Simulation summary

Li3TeH (Pm-3m) by WC → volume 14.7 Å³ per atom